## Cs4Rb3AgCl8 in C2/m
r²SCAN+rVV10 results
first-neighbor distance r(Ag–Cl): 2.88 Å
first-neighbor distance r(Rb–Cl): 3.21 Å
first-neighbor distance r(Cs–Cl): 3.37 Å

## Rb6TiF12 in R-3
r²SCAN results
first-neighbor distance r(Ti–F): 1.88 Å
distance between nearest fluorine atoms: 2.36 Å
first-neighbor distance r(Rb–F): 2.71 Å

## tetragonal ordered Mg₂.₅Zn₀.₅Cu₂ in #123
r²SCAN results
first-neighbor distance r(Mg–Cu): 2.70 Å
first-neighbor distance r(Mg–Zn): 2.81 Å

## LiCa2NpN4 in I4/mmm
r²SCAN results
first-neighbor distance r(Np–N): 1.93 Å
first-neighbor distance r(Li–N): 2.29 Å
first-neighbor distance r(Ca–N): 2.38 Å

## Rb2FeGeF6 in Immm
r²SCAN+U results
first-neighbor distance r(Fe–F): 2.06 Å
first-neighbor distance r(Ge–F): 2.21 Å
first-neighbor distance r(Rb–F): 3.01 Å

## hexagonal Sr₂NiPdP₂ in #187
r²SCAN results
first-neighbor distance r(Ni–P): 2.33 Å
first-neighbor distance r(Pd–P): 2.33 Å
first-neighbor distance r(Sr–Ni): 3.20 Å

## tetragonal HgCoBr₄ in #112
r²SCAN+U+rVV10 results
first-neighbor distance r(Co–Br): 2.42 Å
first-neighbor distance r(Hg–Br): 2.64 Å

## monoclinic Li₄Ge₉O₂₀ in #5
r²SCAN results
first-neighbor distance r(Ge–O): 1.73 Å
first-neighbor distance r(Li–O): 1.90 Å

## Sr2Au4Sn3Ge in P-4m2
r²SCAN results
first-neighbor distance r(Au–Sn): 2.68 Å
first-neighbor distance r(Au–Ge): 2.73 Å
first-neighbor distance r(Sr–Sn): 3.56 Å

## La3Ir2 in P-3m1
r²SCAN results
first-neighbor distance r(La–Ir): 2.85 Å

## monoclinic CmCrPo₂O in #12
r²SCAN results
first-neighbor distance r(Cr–O): 2.07 Å
closest curium–oxygen separation: 2.34 Å
first-neighbor distance r(Cr–Po): 2.79 Å

## tetragonal Ca₂HfPt₇As₃ in #119
r²SCAN results
first-neighbor distance r(Pt–As): 2.39 Å
first-neighbor distance r(Hf–Pt): 2.81 Å
distance between nearest platinum atoms: 2.81 Å
first-neighbor distance r(Ca–Pt): 3.10 Å